We ran PET-MAD-S 1.6 (machine-learned potential) on a two-dimensional crystal of PbSSeSn (remark: doubtful: the cell and its end members may not have kept one structure) and found that its energy of mixing from PbSnS2 and PbSnSe2 as such sheets is 10.53 meV/atom.